First-principles data

## SnCl4 adsorbed on the clean Ir(111) surface, coverage 0.98 × 10¹⁴ cm⁻², molecular state
rev-vdW-DF2 results
remark: partly dissociated, with a bond stretched by over 18%; at best metastable, as a reacted form is lower in r2SCAN+rVV10
shortest bond from adsorbate Sn to surface Ir: 2.66 angstrom